DFT results

Compound	Symmetry	Method	Remark	Heat of formation [eV atom⁻¹]	measured
TaV5Si2	P-4m2	DFT-PBEsol	-	-0.4	-
Ag3Zn3Ga2	C2/m	r²SCAN+SOC	doubtful: it includes the strain energy of another functional's geometry	0.0	-
Mg2Cd2Zn4Te5Se3	Pm	DFT-r2SCAN	-	-0.8	-
CrSn2	Fddd	PET-OMat-S (machine-learned potential)	not the ground state; doubtful: it relaxed to a cell whose proportions differ from the given one's by over 8%	0.3	-
tetragonal sodium borohydride	P42/nmc	DFT-PBEsol	-	-0.3	NaBH4 (Fm-3m): formation enthalpy -191 kJ/mol
Hf2SeSTe2	C2/m	HSE06+D3(BJ)	doubtful: it includes the strain energy of another functional's geometry	-1.3	-
Co8Ni2Pt	C2/m	DFT-HSE06	doubtful: it includes the strain energy of another functional's geometry	-0.2	-
V2W2B3C	Cm	SCAN	doubtful: it includes the strain energy of another functional's geometry	-0.4	-
La2W2O9	P-1	r²SCAN+rVV10	doubtful: it includes the strain energy of another functional's geometry	-3.1	formation enthalpy -3707 kJ/mol, or -2.955 eV/atom
RhPt2Pd8	C2/m	DFT-HSE06	doubtful: it includes the strain energy of another functional's geometry	0.0	-
SrPd2In	P63/mmc	optB88-vdW	doubtful: it includes the strain energy of another functional's geometry	-0.7	-
Lu8O8H3F5	R3m	SevenNet-l3i5 (machine-learned potential)	-	-3.3	-